Calculated properties

compound & space group & case & method & remark & result \\
\hline
Ti(CH$_2$)(CH$_3$)* → Ti(CH$_3$)* + CH$_2$* on TiSi(210) (Si-term., b < c < a) & - & - & harmonic transition-state theory on optB88-vdW//rev-vdW-DF2 & the same calculation in rev-vdW-DF2 missed its lab check on barriers & lg(k$_{fwd}$/s⁻¹) at 200 °C 4.8; lg(k$_{fwd}$/s⁻¹) at 300 °C 6.3; lg(k$_{fwd}$/s⁻¹) at 400 °C 7.3; log10 of the reverse rate coefficient in s⁻¹ per surface site at 300 °C, for unit coverages of the reacting species 10.0 \\
gas-phase dissociative electron attachment e⁻ + RuMeCl → RuCl + CH3⁻ & - & - & ωB97M-V//ωB97X-D3(BJ) & not checked against measurements; a ground state's spin is unsure & thermochemical threshold E$_{th}$(0 K) 2.00 eV \\
amorphous SiO2 with 4.1 OH per nm² & - & reaction O-[C2H6ClSi]* + Ru(EtCp)2 → O-Ru(EtCp)* + [C2H6ClSi]EtCp (Ru(EtCp)2 = bis(ethylcyclopentadienyl)ruthenium) at a full inhibitor layer of dichlorodimethylsilane (bound by SiMe2Cl2 + H* → SiC2H6Cl* + HCl; 2.8 per nm²), less one molecule per cell,, 1.45 nm² cell, gas at 10 Pa & transition-state theory on optB88-vdW//r2SCAN+rVV10 & not checked against measurements; from a constrained structure, not a true saddle; one patch of a glass that a learned potential made; the slab has a lower form; with estimated vibrations & log k (base 10, k in s⁻¹) for the surface reaction from the adsorbed state at 250 °C -17.7 \\
amorphous In-Ga-Zn-O (In:Ga:Zn = 3:1:2) & - & O atom (bonded to 2 In and 1 Ga; 2.81 Å from the defect) at an O vacancy holding two H (charge 0; as two H on metals; the missing O was bonded to 4 In; nearest metals In at 1.9 Å, In at 2.2 Å, In at 2.4 Å, In at 2.4 Å and Ga at 3.4 Å) & r2SCAN meta-GGA & such values missed their lab check; a learned potential made the glass & nuclear quadrupole coupling constant C_Q of ¹⁷O 4.92 MHz; asymmetry η$_Q$ of the quadrupole coupling tensor 0.56 \\
amorphous In-Ga-Zn oxide (In:Ga:Zn = 5:1:6) & - & In atom (with a share of the trapped electrons; neighbours O at 2.15, 2.18 and 2.18 Å; nearest metal In at 3.07 Å; 2.86 Å from the defect) at interstitial H (charge -1; as a hydroxyl; nearest metals Zn at 2.4 Å, Zn at 2.5 Å, In at 2.5 Å, Zn at 2.5 Å and In at 2.9 Å) & HSE06 ΔSCF on r2SCAN geometries & not checked against measurements; a learned potential made the glass; metals trap two of the electrons, and in HSE06 such forms are almost never as stable as charge +1; includes a lasting rearrangement of the glass; without the cell's charged background, about 0.2 eV higher per unit of positive charge & ΔBE(In 3d) relative to the In mean in the defect-free film -0.47 eV \\
gas-phase dissociation GaH2(OiPr)⁻ → GaH2⁻ + OiPr & - & - & ωB97M-V//ωB97X-D3(BJ) & not checked against measurements & energy change on dissociation at 0 K 3.10 eV \\
beta-gallium oxide & C2/m & C at the O position, on the O site with 4 Ga neighbours at a mean 2.01 Å, net spin 1 μB at charge -1 and 0 μB at charge -2, in a metastable form at charge -1 & DD-r2SCAN & such barriers missed their lab check, and real ones can be far lower & classical barrier to electron trapping by the defect in charge state -1, from configuration-coordinate curves 0.01 eV; electron capture barrier from Marcus theory (initial charge state -1) 0.01 eV \\
cubic Y2O3 & Ia-3 & interstitial Cu & HSE06 hybrid DFT & the guest may have taken a host atom's site; this charge state isn't settled & shortest Cu–O bond length, q = -2 2.06 angstrom \\